1. amorphous Ga37Zn34W20In9 oxide: DFT (r2SCAN) (remark: a learned potential made the glass) DC dielectric constant 12.1
2. As16Ge32Se52 glass: r2SCAN with HSE06's shift (remark: a learned potential made the glass) real part of the refractive index at 1550 nm 2.974
3. Si0.58Li0.25B0.17O1.54 glass: r2SCAN with HSE06's shift (remark: a learned potential made the glass) calculated Tauc-plot optical bandgap 7.22 eV, real part of the refractive index at 633 nm 1.504
4. Ge25In15Se27Te33 glass: DFT (r2SCAN) (remark: a learned potential made the glass) DC dielectric constant 20.4
5. As24Ge11.5S25.8Se38.7 glass: r2SCAN+D3 (remark: a learned potential made the glass) E_form -0.112 eV/atom
6. amorphous Hf89La11 oxide: r2SCAN+rVV10 (remark: a learned potential made the glass) volumetric mass density 9.103 g/cm³, Young's modulus of elasticity 145 GPa, mean cationic coordination number ⟨CN⟩ 6.57, bond length averaged over all bonds 2.158 Å, E_form -3.74 eV/atom
7. Ti0.54Nb0.26Bi0.2O2.03 glass: r2SCAN with HSE06's shift (remark: a learned potential made the glass) calculated Tauc-plot optical bandgap 3.89 eV, real part of the refractive index at 633 nm 2.373
8. amorphous Ca52Zr21Pd18Ti9: DFT (r2SCAN) (remark: a learned potential made the glass) volumetric mass density 3.509 g/cm³, average number of nearest neighbors per atom 11.9, bond length averaged over all bonds 3.439 Å, E_form -0.128 eV/atom
9. Se0.4Te0.3Ge0.2P0.1 glass: r2SCAN+rVV10 (remark: a learned potential made the glass) volumetric mass density 4.573 g/cm³, Young's modulus of elasticity 17.3 GPa, average number of nearest neighbors per atom 2.53, bond length averaged over all bonds 2.471 Å, E_form -0.0469 eV/atom
10. N-Si-H glass (40 at.% Si and 10 at.% H, balance N, mass density 2.957 g cm⁻³): DFT (r2SCAN) (remark: a learned potential made the glass) DC dielectric constant 8.90
11. amorphous Si75Zr25 oxide: DFT (r2SCAN) (remark: a learned potential made the glass) DC dielectric constant 5.86
12. Ge18S56Sb26 glass: r2SCAN+rVV10 (remark: a learned potential made the glass) volumetric mass density 3.750 g/cm³, Young's modulus of elasticity 21.2 GPa, average number of nearest neighbors per atom 2.64, bond length averaged over all bonds 2.413 Å, E_form -0.206 eV/atom
13. La0.5Zr0.36Ti0.14O1.75 glass: r2SCAN with HSE06's shift (remark: a learned potential made the glass) calculated Tauc-plot optical bandgap 4.54 eV, real part of the refractive index at 633 nm 2.141
14. Hf0.56Lu0.44OxNy glass (N/(N+O) = 0.5): DFT (r2SCAN) (remark: a learned potential made the glass) DC dielectric constant 21.6
15. Zn0.5Ge0.3W0.2O1.7 glass: r2SCAN with HSE06's shift (remark: a learned potential made the glass) calculated Tauc-plot optical bandgap 4.14 eV, real part of the refractive index at 633 nm 1.898
16. Au15Ni44P25Pt16 glass: DFT (r2SCAN) (remark: a learned potential made the glass) volumetric mass density 11.75 g/cm³, average number of nearest neighbors per atom 10.8, bond length averaged over all bonds 2.581 Å, E_form -0.275 eV/atom
17. amorphous Si67Ca19Ba14 oxynitride with 58% N: r2SCAN with HSE06's shift (remark: a learned potential made the glass) calculated Tauc-plot optical bandgap 4.59 eV, real part of the refractive index at 633 nm 1.869
18. amorphous B35H35N30 at 1.638 g/cm³: DFT (r2SCAN) (remark: a learned potential made the glass) DC dielectric constant 4.97
19. B0.5Si0.39Al0.11OxNy glass (N/(N+O) = 0.34): DFT (r2SCAN) (remark: a learned potential made the glass) DC dielectric constant 5.11
20. Si0.56La0.35Sr0.09O1.735 glass: r2SCAN+rVV10 (remark: a learned potential made the glass) volumetric mass density 4.267 g/cm³, Young's modulus of elasticity 71.8 GPa, mean cationic coordination number ⟨CN⟩ 5.46, bond length averaged over all bonds 2.167 Å, E_form -3.34 eV/atom
21. amorphous Al37Y25Si24B14 oxide: r2SCAN+rVV10 (remark: a learned potential made the glass) volumetric mass density 3.468 g/cm³, Young's modulus of elasticity 108 GPa, mean cationic coordination number ⟨CN⟩ 4.73, bond length averaged over all bonds 1.915 Å, E_form -3.24 eV/atom
22. Ge19S38Te43 glass: r2SCAN+rVV10 (remark: a learned potential made the glass) volumetric mass density 4.281 g/cm³, Young's modulus of elasticity 19.3 GPa, average number of nearest neighbors per atom 2.46, bond length averaged over all bonds 2.458 Å, E_form -0.0975 eV/atom
23. Al0.54K0.3B0.08Si0.08O1.24 glass: r2SCAN with HSE06's shift (remark: a learned potential made the glass) calculated Tauc-plot optical bandgap 5.16 eV, real part of the refractive index at 633 nm 1.526
24. B0.44Si0.39Ca0.17O1.61 glass: r2SCAN+rVV10 (remark: a learned potential made the glass) bond length averaged over all bonds 1.755 Å, E_form -2.84 eV/atom